formula  symmetry  case  method  remark  isotropic ¹³⁹La hyperfine coupling a [MHz]  axial ¹³⁹La hyperfine coupling b (A∥ = a + 2b) [MHz]
hexagonal La2O3  P-3m1  F on O's site, charge 0, spin 1/2, on the O site with 6 La at a mean 2.73 Å, about C3v symmetry, nucleus: La with 7 O at 2.35 to 2.73 Å, 3.88 Å from the atom with the most spin, mean of 3 alike  DD-PBE0 on HSE06 geometries  hardly checked against measurements for such a metal; this charge is never the stable one; the defect's images may have set the spin's place; the orbital term is left out, and may be large; the isotropic part lacks core polarization  2.19  -0.07